With HSE06 on r2SCAN geometries, we obtain for a Ga atom (neighbours O at 1.85, 1.85, 1.86 and 1.89 Å; nearest metal Ga at 3.02 Å; 4.64 Å from the defect) at an O vacancy holding one H (charge 0; as H on metal; the missing O was bonded to 3 Ga; nearest metals Ga at 1.8 Å, Ga at 2.0 Å, Ga at 2.1 Å, Ga at 3.2 Å and Ga at 3.4 Å) in amorphous-phase Ga$_2$O$_3$ (remark: a learned potential made the glass; this form is never the stable one in HSE06) an atomic s spin population ρ$_s$ in the PAW sphere of 0.002 electrons, an α minus β p-electron population in the atom's PAW sphere of 0.003 electrons and a local d spin magnetization in the PAW sphere of 0.001 electrons.

Calculations on an individual W atom on an uncovered RuAl(110) substrate with rev-vdW-DF2 yield a shortest distance to an Ru atom at the most stable adsorption site of 2.28 Å, an adatom height at the lowest-energy site, relative to the outermost atom of the clean surface of 1.66 Å, a Bader charge in the most favourable adsorption site of -0.17 e and an absolute value of the Hirshfeld-projected spin moment on the adatom, most stable site of 0.00 μ_B.

With PBEsol (partly with r2SCAN force constants) + T-matrix, we obtain for a substitutional gallium atom (GaC) in diamond (carbon) (charge -1) (remark: not checked against measurements) a phonon frequency at the scattering resonance of 8.2 THz.

Calculations on an added Cl atom (bonded to 1 Si at 2.08 Å; 1.3 Å into the amorphous HfO2 from the interface) at a Si dangling bond (backed by three Si) with added Cl (charge 0; 0.3 Å into the amorphous HfO2 from the interface) in a stack of HfO$_2$-covered Si(001) with r2SCAN ΔSCF on HSE06 geometries (remark: atoms' shifts narrowly missed their lab check; one small model of the interface) yield a Cl 2p3/2 BE (vs. Si VBM, calibrated to one measured peak) of 198.61 eV.

With r2SCAN + harmonic transition-state theory, we obtain for a Ga DB backed by three N atoms near the interface of Si$_3$N$_4$ with the polar faces of GaN (0.6 Å into the GaN from interface 1, the Ga face, (0001), of GaN against Si3N4, total charge +1, reaction: Ga-H + H on an anion → bare Ga + H2) (remark: one path at one site in one model; only H's modes are counted; no tunnelling; not checked against measurements) a forward H/D kinetic isotope effect at 125 °C of 3.9, a forward H/D kinetic isotope effect at 400 °C of 2.3, a k$_r$,H/k$_r$,D at 125 °C of 2.6 and a k$_r$,H/k$_r$,D at 400 °C of 2.2.

Calculations on the gas-phase reaction MoO2Br2 + Si(NH2)(OSiH3)3 → MoO2(NH2)Br + SiBr(OSiH3)3 (second reactant: a molecular model of an amino group on oxide; surface modeled: silicon oxynitride) with ωB97X-D3(BJ) yield an entropy change of the reaction at 298 K and 1 bar of 0.3 J/(mol K) and a change in zero-point energy on reaction of -0.7 kJ mol⁻¹.

With PBEsol on r2SCAN+rVV10 geometries, we obtain for Ta substituting for Hf at the 180° domain wall on (100) in ferroelectric orthorhombic (Pca2_1) Hf$_{0.5}$Zr$_{0.5}$O$_2$ (with the tetragonal pattern reversed and the polar layers in register, cations ordered in planes that alternate along c, charge +1, defect at (0, 0, 0) of the non-polar parent's cell, one defect per 51 Å² of wall) (remark: not checked against measurements; uncorrected for its images' field, which can attract the wall) a defect binding energy at the domain wall, where positive values favour binding of 0.077 eV and an absolute energy difference between the two domains of 0.005 eV.

Calculations on the reaction RuO$_2$(OH)⁺(g) → RuO(OH)(g) + O⁺(g) with ωB97M-V//ωB97X-D3(BJ) (remark: not checked against measurements; a ground state's spin is unsure) yield a dissociation energy (T = 0 K) of 8.02 eV.

Calculations on the reaction CH2CC* + O* → CHCC* + OH* on Ir(211) with RPBE//rev-vdW-DF2 (remark: not checked against measurements) yield a reaction energy for separately adsorbed reactants and products of 0.67 eV.

With r2SCAN-D4/SMD//B3LYP-D4 with no outer waters, we obtain for the aqueous conversion of [In(NO3)(OH)(H2O)4]⁺ (octahedral, singlet, ligand bound by 1 O) to [In(NO3)(OH)(H2O)5]⁺ (pentagonal bipyramidal, singlet, ligand bound by 1 O) (balanced by liquid water; ligand, in any protonation state: nitrate) (remark: not checked against measurements) a standard Gibbs free energy change at 25 °C of 16.1 kJ mol⁻¹.

Calculations on the aqueous cleavage of the Al-O bond of [Al(OH)(H2O)4-OH2]²⁺ by water (3 further explicit waters, in pure water, water exchange) with LC-ωPBE-D3(BJ)/SMD//B3LYP-D4 (remark: this method missed its lab check; continuum solvation is poor at so high a charge) yield a Gibbs free energy of the reactant complex relative to the separated reactants at 25 °C of -19.8 kJ mol⁻¹, a free energy change from the separate reactants to the Al-O bond-breaking transition state at 25 °C of 12.9 kJ mol⁻¹ and a product-complex free energy at 25 °C, referenced to the free reactants of -21.3 kJ mol⁻¹.

With hybrid DFT (HSE06), we obtain for boron at an interstitial site (B$_{\mathrm{i}}$) in 4H-silicon carbide (4H polytype, charge +2, spin 1/2, about C3v symmetry, nucleus: Si with 4 C at 1.88 to 1.91 Å, 3.93 Å from the atom with the most spin, mean of 3 alike) a spin density integrated over the atom's Voronoi cell of 0.004 electrons, a s contribution to the site's PAW-sphere spin magnetisation of 0.001 electrons and a d-projected spin magnetization within the atom's PAW sphere of 0.001 electrons.

With r2SCAN on r2SCAN+rVV10 geometries, we obtain for 2H-phase WS$_2$ (P63/mmc) with 1.56% Cl-for-S substitution (dopant concentration 5.7×10²⁰ cm⁻³) (bulk layered crystal, periodic array of neutral dopants, at the undoped r2SCAN+rVV10 lattice, no spin-orbit coupling) (remark: not checked against measurements; one dopant per cell can't show mixed charge states) a number of free electrons per dopant atom of 1.

Calculations on Co adatom on freestanding pristine 1H-WSe$_2$ monolayer, biaxially stretched by 6% with rev-vdW-DF2 on r2SCAN+rVV10 geometries (remark: the same calculation in r2SCAN+rVV10 missed its lab check) yield an E$_b$ at the lowest-energy site, relative to the free atom (positive = bound) of 3.46 eV.

With ωB97M-V/SMD//B3LYP-D4, we obtain for the fourth transition state in the aqueous cleavage of the Si-N bond of Si(OSiH3)3-NHSiH3 (a cluster model of silicon oxynitride) by water (3 further explicit waters, in pure water, associative path; at this point: Si-N breaks) a Wiberg bond index of the Si–N bond to the leaving group of 0.19, an IAO charge on the central Si atom of 1.88 e and an IAO-derived partial atomic charge on the N being displaced of -0.97 e.

Calculations on the gas-phase reaction TiF4(thf) → TiF4 + THF (thf: tetrahydrofuran) with a collision-limit estimate on ωB97M(2)//PBE0-D3(BJ) (remark: not checked against measurements) yield a log10 of an upper bound on the high-pressure rate constant in s⁻¹ at 200 °C of 10.1, a log10 of an upper bound on the high-pressure rate constant in s⁻¹ at 300 °C of 11.5 and a log10 of an upper bound on the high-pressure rate constant in s⁻¹ at 400 °C of 12.4.